First-principles data

* a-InGaZnO$_{4}$ obtained at a quenching rate of 270 K ps⁻¹, In atom (bonded to 6 O at 2.13 to 2.36 Å), non-defective cell, melt-quench realization 7: LAK on r2SCAN geometries (remark: such values missed their lab check, which had only other elements; a learned potential made the glass) quadrupole coupling C_Q of ¹¹⁵In -197 MHz
* a-InGaZnO (In:Ga:Zn = 3:1:2), In atom (bonded to 5 O; 2.77 Å from the defect) at interstitial H (charge -1; as H on metal; nearest metals In at 1.8 Å, In at 2.0 Å, In at 2.8 Å, In at 3.0 Å and In at 3.4 Å): LAK on r2SCAN geometries (remark: such values missed their lab check, which had only other elements; a learned potential made the glass; usually not the lowest form at this charge; includes a lasting rearrangement of the glass) quadrupole coupling C_Q of ¹¹⁵In -217 MHz
* amorphous In2O3, In atom (bonded to 5 O; 3.51 Å from the defect) at interstitial H (charge -1; as H on metal; nearest metals In at 1.8 Å, In at 2.2 Å, In at 2.8 Å, In at 3.4 Å and In at 3.5 Å): LAK on r2SCAN geometries (remark: such values missed their lab check, which had only other elements; a learned potential made the glass; usually not the lowest form at this charge; the sign means little, as η is near 1) quadrupole coupling C_Q of ¹¹⁵In 305 MHz
* a-InGaZnO (In:Ga:Zn = 2:1:1), In atom (bonded to 5 O and 1 H; to 6 O without the defect; 2.11 Å from the defect) at an O vacancy holding one H (charge +1; as H on metal; the missing O was bonded to 2 In, 1 Ga and 1 Zn; nearest metals In at 2.1 Å, Zn at 2.2 Å, In at 2.2 Å, Ga at 2.5 Å and Zn at 3.0 Å): LAK on r2SCAN geometries (remark: such values missed their lab check, which had only other elements; a learned potential made the glass) quadrupole coupling C_Q of ¹¹⁵In 275 MHz
* a-InGaZnO (In:Ga:Zn = 1:1:2), In atom (bonded to 5 O at 2.08 to 2.16 Å), non-defective cell, melt-quench realization 3: r2SCAN (remark: such values missed their lab check, which had only other elements; a learned potential made the glass) quadrupole coupling C_Q of ¹¹⁵In 108 MHz, field-gradient asymmetry η 0.71
* amorphous ternary oxide containing indium and gallium in a mole ratio of 1 to 1, In atom (bonded to 4 O and 1 H; to 5 O without the defect; 1.97 Å from the defect) at an O vacancy holding one H (charge -1; as H on metal; the missing O was bonded to 3 In; nearest metals In at 1.6 Å, In at 2.1 Å, Ga at 3.1 Å, In at 3.5 Å and In at 3.6 Å): r2SCAN (remark: such values missed their lab check, which had only other elements; a learned potential made the glass; it may ionize in a larger cell; metals trap two of the electrons, and in HSE06 such forms are almost never as stable as charge +1) quadrupole coupling C_Q of ¹¹⁵In 282 MHz, field-gradient asymmetry η 0.73
* amorphous In-Ga-Zn oxide (In:Ga:Zn = 10:1:1), In atom (bonded to 6 O; 3.90 Å from the defect) at an O vacancy holding one H (charge +1; as H on metal; the missing O was bonded to 4 In; nearest metals In at 2.1 Å, In at 2.2 Å, In at 2.3 Å, In at 2.6 Å and In at 3.5 Å): HSE06 on r2SCAN geometries (remark: such values missed their lab check, which had only other elements; a learned potential made the glass) quadrupole coupling C_Q of ¹¹⁵In 213 MHz
* a-InGaZnO (In:Ga:Zn = 5:1:3), In atom (bonded to 6 O; 3.19 Å from the defect) at an O vacancy holding one H (charge +1; as H on metal; the missing O was bonded to 2 In and 1 Zn; nearest metals In at 2.1 Å, In at 2.1 Å, Zn at 2.2 Å, In at 3.2 Å and Zn at 3.2 Å): LAK on r2SCAN geometries (remark: such values missed their lab check, which had only other elements; a learned potential made the glass; the sign means little, as η is near 1) quadrupole coupling C_Q of ¹¹⁵In -77 MHz